Task: estimate the DFT (LDA) result for wurtzite AlN with Mg on 4.17% of the cation sites and Ta on 2.08% of the cation sites (stress-free, one quasi-random Al45Mg2TaN48 cell) (remark: the same calculation in r2SCAN+rVV10 missed its lab check).
Answer: k_t² 9.4 %

Task: estimate the r²SCAN+rVV10 result for (Mg, Zr)-codoped w-GaN with Mg on 16.7% and Zr on 16.7% of cation sites ((0001) film, εxx = εyy = -2%, single SQS cell (Ga32Mg8Zr8N48)) (remark: not checked against measurements).
Answer: k_t² 4.7 %

Q: What does DFT (LDA) give for calcium-doped wurtzite ZnO (8.33% of cation sites) ((0001) film, εxx = εyy = +3%, single SQS cell (Zn44Ca4O48)) (remark: not checked against measurements)?
A: The k_t² is 21.2 %.

Task: estimate the DFT-r2SCAN result for (Ca, Zr)-codoped w-GaN with Ca on 4.17% and Zr on 4.17% of cation sites (fully relaxed, single Ga44Ca2Zr2N48 SQS) (remark: not checked against measurements).
Answer: k_t² 2.6 %

Q: What does DFT-r2SCAN give for lanthanum-doped wurtzite Al0.67Sc0.33N (8.33% of cation sites) ((0001) film, εxx = εyy = +1%, single SQS cell (Al28Sc16La4N48)) (remark: the same calculation in r2SCAN+rVV10 missed its lab check)?
A: The k_t² is 19.3 %.

Q: What does DFT-PBEsol give for (Zn, Hf)-codoped w-GaN with Zn on 16.7% and Hf on 16.7% of cation sites ((0001) film, εxx = εyy = +2%, single SQS cell (Ga32Zn8Hf8N48)) (remark: not checked against measurements)?
A: The k_t² is 14.1 %.

Task: estimate the DFT-HSE06 result for Hf/C co-substituted wurtzite Al0.75Sc0.25N (8.33% of cation sites Hf, 8.33% of anion sites C) (fully relaxed, single Al32Sc12Hf4C4N44 SQS) (remark: the same calculation in r2SCAN+rVV10 missed its lab check).
Answer: k_t² 18.0 %

Q: What does DFT (LDA) give for (Sr, Hf)-codoped w-AlN with Sr on 4.17% and Hf on 4.17% of cation sites (fully relaxed, single Al44Sr2Hf2N48 SQS) (remark: the same calculation in r2SCAN+rVV10 missed its lab check)?
A: The k_t² is 9.7 %.

Q: What does DFT (LDA) give for wurtzite GaN with Zn on 16.7% of the cation sites and Si on 16.7% of the cation sites ((0001) film at 0% biaxial strain, one quasi-random Ga32Zn8Si8N48 cell) (remark: not checked against measurements)?
A: The k_t² is 1.5 %.

Task: estimate the r²SCAN+rVV10 result for (Zn, Hf)-codoped w-GaN with Zn on 16.7% and Hf on 16.7% of cation sites (fully relaxed, single Ga32Zn8Hf8N48 SQS) (remark: not checked against measurements).
Answer: k_t² 7.4 %

Task: estimate the DFT-r2SCAN result for wurtzite GaN with La on 8.33% of the cation sites ((0001) film at +3% biaxial strain, one quasi-random Ga44La4N48 cell) (remark: not checked against measurements).
Answer: k_t² 4.3 %

Q: What does DFT (LDA) give for (Zn, Ti)-codoped w-GaN with Zn on 8.33% and Ti on 8.33% of cation sites (fully relaxed, single Ga40Zn4Ti4N48 SQS) (remark: not checked against measurements)?
A: The k_t² is 2.2 %.

Q: What does r²SCAN+rVV10 give for (Zn, Hf)-codoped w-GaN with Zn on 25% and Hf on 25% of cation sites (fully relaxed, single Ga24Zn12Hf12N48 SQS) (remark: not checked against measurements)?
A: The k_t² is 17.9 %.

Task: estimate the DFT-r2SCAN result for layer-ordered wurtzite AlN with Sc on 16.7% of cation sites, all in every second (0001) cation layer (Al40Sc8N48 supercell, cell shape and volume relaxed to zero stress) (remark: the same calculation in r2SCAN+rVV10 missed its lab check).
Answer: k_t² 9.9 %

Q: What does DFT-HSE06 give for w-ZnO with 8.33% Y and 4.17% compensating vacancies on the cation sublattice (fully relaxed, single Zn42Y4O48 SQS) (remark: not checked against measurements; functionals disagree widely)?
A: The k_t² is 0.0 %.

Q: What does DFT-r2SCAN give for (Li, Ta)-codoped w-GaN with Li on 12.5% and Ta on 12.5% of cation sites (fully relaxed, single Ga36Li6Ta6N48 SQS) (remark: not checked against measurements; functionals disagree widely)?
A: The k_t² is 0.4 %.